Computed values

1. third transition state in the aqueous cleavage of the Si-Si bond of SiH2-SiH2 in the ring SiH2(SiH2)3 (a cluster model of amorphous silicon) by HF, 3 further explicit waters, etchant at 1 mol/L, associative path; at this point: 2 H transfers: B3LYP-D4/C-PCM Si–Si_LG distance (LG: leaving group) 4.609 angstrom, magnitude of the imaginary vibrational frequency 559 cm^-1
2. the first intermediate in the aqueous cleavage of the Si-Si bond of SiH2(OH)-SiH2SiH3 (a cluster model of silicon) by OH⁻, 3 further explicit waters, etchant at 1 mol/L, associative path; at this point: adduct: B3LYP-D4/C-PCM Si–Si_LG distance (LG: leaving group) 2.376 angstrom
3. the second transition state in the aqueous cleavage of the Si-Si bond of Si(OH)3-SiH2BH3⁻ (a cluster model of boron-doped silicon) by F⁻, 3 further explicit waters, etchant at 1 mol/L, associative path; at this point: Si-Si breaks and H transfer: B3LYP-D4/C-PCM (remark: continuum solvation is poor at so high a charge) Si–Si_LG distance (LG: leaving group) 3.230 angstrom, magnitude of the imaginary vibrational frequency 143 cm^-1
4. second transition state in the aqueous cleavage of the Si-Si bond of Si(SiH3)2(OH)-SiH3 (a cluster model of silicon) by F⁻ with NH4⁺, 3 further explicit waters, etchant at 1 mol/L, its parts already together, associative path; at this point: Si-Si breaks: B3LYP-D4/C-PCM Si–Si_LG distance (LG: leaving group) 3.482 angstrom, magnitude of the imaginary vibrational frequency 83 cm^-1
5. the intermediate in the aqueous cleavage of the Si-Si bond of Si(SiH3)F2-SiH3 (a cluster model of silicon) by two HF, 3 further explicit waters, etchant at 1 mol/L, its parts already together, associative path; at this point: adduct: B3LYP-D4/C-PCM Si–Si_LG distance (LG: leaving group) 2.349 angstrom
6. second intermediate in the aqueous cleavage of the Si-Si bond of Si(NH2)3-SiH3 (a cluster model of silicon-rich nitride) by HF, 3 further explicit waters, etchant at 1 mol/L, associative path; at this point: adduct: B3LYP-D4/C-PCM Si–Si_LG distance (LG: leaving group) 2.361 angstrom, internuclear separation R(Si–O) of the new bond 1.817 angstrom, new bond–leaving group bond angle 92 deg
7. first transition state in the aqueous cleavage of the Si-Si bond of SiH2(OH)-Si(SiH3)2GeH3 (a cluster model of SiGe) by water, 3 further explicit waters, in pure water, direct path with no adduct; at this point: Si-O forms, Si-Si breaks and H transfer: B3LYP-D4/C-PCM Si–Si_LG distance (LG: leaving group) 2.719 angstrom, magnitude of the imaginary vibrational frequency 110 cm^-1, incipient Si–O bond length 1.770 angstrom, ∠(incoming group···central atom–leaving group) 170 deg
8. the second transition state in the aqueous cleavage of the Si-Si bond of SiF-Si under the dimer of a nine-atom cage cut from Si(100) and capped with H (a cluster model of silicon) by OH⁻, 3 further explicit waters, etchant at 1 mol/L, associative path; at this point: Si-Si breaks: B3LYP-D4/C-PCM Si–Si_LG distance (LG: leaving group) 3.440 angstrom, magnitude of the imaginary vibrational frequency 79 cm^-1
9. intermediate in the aqueous oxidation of the Si-Si bond of Si(SiH3)F2-SiH3 (a cluster model of silicon) by H2O2 with HCl, 3 further explicit waters, etchant at 1 mol/L, its parts already together, multistep oxidation; at this point: adduct: B3LYP-D4/C-PCM Si–Si_LG distance (LG: leaving group) 2.363 angstrom, internuclear separation R(Si–O) of the new bond 1.879 angstrom, new bond–leaving group bond angle 87 deg
10. second transition state in the aqueous oxidation of the Si-Si bond of Si(OH)F2-SiH3 (a cluster model of silicon) by peracetic acid, 3 further explicit waters, etchant at 1 mol/L, multistep oxidation; at this point: Si-O forms, Si-Si breaks and O-O breaks: B3LYP-D4/C-PCM Si–Si_LG distance (LG: leaving group) 2.427 angstrom, magnitude of the imaginary vibrational frequency 452 cm^-1
11. second transition state in the aqueous cleavage of the Si-Si bond of Si(SiH3)2(OH)-SiH3 (a cluster model of silicon) by HF2⁻ with NH4⁺, 3 further explicit waters, etchant at 1 mol/L, its parts already together, associative path; at this point: Si-Si breaks and H transfer: B3LYP-D4/C-PCM Si–Si_LG distance (LG: leaving group) 3.695 angstrom, magnitude of the imaginary vibrational frequency 44 cm^-1
12. intermediate in the aqueous cleavage of the Si-Si bond of SiH2(OH)-SiH2F (a cluster model of silicon) by water, 3 further explicit waters, in pure water, associative path; at this point: adduct: B3LYP-D4/C-PCM Si–Si_LG distance (LG: leaving group) 2.297 angstrom
13. second intermediate in the aqueous cleavage of the Si-Si bond of SiH(SiH3)2-SiH3 (a cluster model of silicon) by water (helped by F⁻), 3 further explicit waters, etchant at 1 mol/L, associative path; at this point: with the bond broken and a new group on the center: B3LYP-D4/C-PCM Si–Si_LG distance (LG: leaving group) 4.072 angstrom, internuclear separation R(Si–O) of the new bond 1.674 angstrom, new bond–leaving group bond angle 47 deg
14. first intermediate in the aqueous cleavage of the Si-Si bond of Si(OSiH3)(SiH3)(OH)-SiH3 (a cluster model of silicon with oxygen) by HF2⁻, 3 further explicit waters, etchant at 1 mol/L, associative path; at this point: adduct: B3LYP-D4/C-PCM Si–Si_LG distance (LG: leaving group) 2.350 angstrom, internuclear separation R(Si–F) of the new bond 1.979 angstrom, new bond–leaving group bond angle 81 deg
15. second transition state in the aqueous oxidation of the Si-Si bond of Si(SiH3)(OH)2-SiH3 (a cluster model of silicon) by peracetic acid with HF, 3 further explicit waters, etchant at 1 mol/L, its parts already together, multistep oxidation; at this point: Si-O forms, Si-Si breaks, O-O breaks and 3 H transfers: B3LYP-D4/C-PCM Si–Si_LG distance (LG: leaving group) 2.419 angstrom, magnitude of the imaginary vibrational frequency 394 cm^-1
16. the intermediate in the aqueous oxidation of the Si-Si bond of Si(OH)3-SiH3 (a cluster model of silicon) by peracetic acid with HF, 3 further explicit waters, etchant at 1 mol/L, its parts already together, multistep oxidation; at this point: adduct: B3LYP-D4/C-PCM Si–Si_LG distance (LG: leaving group) 2.350 angstrom
17. oxidative addition Ni(CO)3(g) + Si2H6(g) → Ni(SiH3)2(CO)3(g): ωB97X-D3(BJ) (remark: the bond is only partly broken in the product) distance between the formerly bonded Si atoms in the product 2.67 angstrom, product Mayer bond order (MBO) for the broken Si–Si bond 0.46, length of the new nickel–silicon bond in the reaction product 2.31 angstrom, Hirshfeld partial charge on Ni in the reaction product -0.10 e
18. second transition state in the aqueous cleavage of the Si-Si bond of SiH3-SiH3 (a cluster model of silicon) by water (helped by F⁻), 3 further explicit waters, etchant at 1 mol/L, direct path with no adduct; at this point: 3 H transfers: B3LYP-D4/C-PCM Si–Si_LG distance (LG: leaving group) 4.087 angstrom, magnitude of the imaginary vibrational frequency 948 cm^-1
19. first transition state in the aqueous oxidation of the Si-Si bond of SiH(OH)-Si on an edge of a ten-atom cage cut from silicon and capped with H, as on a (100) face (a cluster model of silicon) by H2O2, 3 further explicit waters, etchant at 1 mol/L, multistep oxidation; at this point: Si-O forms and H transfer: B3LYP-D4/C-PCM Si–Si_LG distance (LG: leaving group) 2.354 angstrom, magnitude of the imaginary vibrational frequency 340 cm^-1, incipient Si–O bond length 2.005 angstrom, ∠(incoming group···central atom–leaving group) 90 deg
20. second intermediate in the aqueous cleavage of the Si-Si bond of SiH(OH)2-SiH3 (a cluster model of silicon) by OH⁻, 3 further explicit waters, etchant at 1 mol/L, associative path; at this point: with the bond broken and a new group on the center: B3LYP-D4/C-PCM Si–Si_LG distance (LG: leaving group) 4.337 angstrom
21. intermediate in the aqueous cleavage of the Si-Si bond of Si(OSiH3)(SiH3)2-SiH3 (a cluster model of silicon under its native oxide) by HF2⁻, 3 further explicit waters, etchant at 1 mol/L, direct path with no adduct; at this point: with the bond broken and a new group on the center: B3LYP-D4/C-PCM Si–Si_LG distance (LG: leaving group) 3.847 angstrom, internuclear separation R(Si–F) of the new bond 1.649 angstrom, new bond–leaving group bond angle 173 deg
22. intermediate in the aqueous cleavage of the Si-Si bond of SiH(OH)-SiH2 in the ring SiH(OH)(SiH2)4 (a cluster model of amorphous silicon) by OH⁻, 3 further explicit waters, etchant at 1 mol/L, direct path with no adduct; at this point: with the bond broken and a new group on the center: B3LYP-D4/C-PCM Si–Si_LG distance (LG: leaving group) 4.206 angstrom
23. second transition state in the aqueous cleavage of the Si-Si bond of Si(OH)-Si at a corner of a ten-atom cage cut from silicon and capped with H, as on a (111) face (a cluster model of silicon) by OH⁻, 3 further explicit waters, etchant at 1 mol/L, direct path with no adduct; at this point: H transfer: B3LYP-D4/C-PCM Si–Si_LG distance (LG: leaving group) 4.151 angstrom, magnitude of the imaginary vibrational frequency 959 cm^-1
24. the first transition state in the aqueous cleavage of the Si-Si bond of Si(SiH3)(PH2)(OH)-SiH3 (a cluster model of silicon with phosphorus) by F⁻, 3 further explicit waters, etchant at 1 mol/L, associative path; at this point: Si-F forms: B3LYP-D4/C-PCM Si–Si_LG distance (LG: leaving group) 2.347 angstrom, magnitude of the imaginary vibrational frequency 90 cm^-1, incipient Si–F bond length 2.221 angstrom, ∠(incoming group···central atom–leaving group) 76 deg
25. aqueous Si(OH)-Si at a corner of a ten-atom cage cut from silicon and capped with H, as on a (111) face, before any attack on the bond shown by the dash: B3LYP-D4/C-PCM Si–Si_LG distance (LG: leaving group) 2.346 angstrom
26. second transition state in the aqueous oxidation of the Si-Si bond of SiH2(OH)-SiH2PH2 (a cluster model of phosphorus-doped silicon) by peracetic acid, 3 further explicit waters, etchant at 1 mol/L, multistep oxidation; at this point: Si-O forms, Si-Si breaks and O-O breaks: B3LYP-D4/C-PCM Si–Si_LG distance (LG: leaving group) 2.413 angstrom, magnitude of the imaginary vibrational frequency 382 cm^-1
27. third intermediate in the aqueous cleavage of the Si-Si bond of SiH-Si at a corner of a ten-atom cage cut from silicon and capped with H, as on a (111) face (a cluster model of silicon) by F⁻, 3 further explicit waters, etchant at 1 mol/L, associative path; at this point: with the bond broken and a new group on the center: B3LYP-D4/C-PCM Si–Si_LG distance (LG: leaving group) 4.398 angstrom
28. intermediate in the aqueous oxidation of the Si-Si bond of Si(OSiH3)2(SiH3)-SiH3 (a cluster model of silicon under its native oxide) by HO2⁻, 3 further explicit waters, etchant at 1 mol/L, multistep oxidation; at this point: adduct: B3LYP-D4/C-PCM Si–Si_LG distance (LG: leaving group) 2.363 angstrom
29. third intermediate in the aqueous oxidation of the Si-Si bond of Si(SiH3)F2-SiH3 (a cluster model of silicon) by HO2⁻, 3 further explicit waters, etchant at 1 mol/L, multistep oxidation; at this point: adduct: B3LYP-D4/C-PCM Si–Si_LG distance (LG: leaving group) 2.359 angstrom, internuclear separation R(Si–O) of the new bond 1.807 angstrom, new bond–leaving group bond angle 94 deg
30. the second intermediate in the aqueous cleavage of the Si-Si bond of SiH3-SiH3 (a cluster model of silicon) by HF2⁻, 3 further explicit waters, etchant at 1 mol/L, associative path; at this point: with the bond broken and a new group on the center: B3LYP-D4/C-PCM Si–Si_LG distance (LG: leaving group) 4.087 angstrom, internuclear separation R(Si–F) of the new bond 1.663 angstrom, new bond–leaving group bond angle 90 deg
31. first intermediate in the aqueous oxidation of the Si-Si bond of SiH2(OH)-SiH(SiH3)2 (a cluster model of silicon) by peracetic acid, 3 further explicit waters, etchant at 1 mol/L, multistep oxidation; at this point: adduct: B3LYP-D4/C-PCM Si–Si_LG distance (LG: leaving group) 2.382 angstrom
32. the first transition state in the aqueous cleavage of the Si-Si bond of SiH2(OH)-SiH2BH3⁻ (a cluster model of boron-doped silicon) by HF, 3 further explicit waters, etchant at 1 mol/L, associative path; at this point: Si-F forms and 2 H transfers: B3LYP-D4/C-PCM Si–Si_LG distance (LG: leaving group) 2.354 angstrom, magnitude of the imaginary vibrational frequency 545 cm^-1, incipient Si–F bond length 2.183 angstrom, ∠(incoming group···central atom–leaving group) 83 deg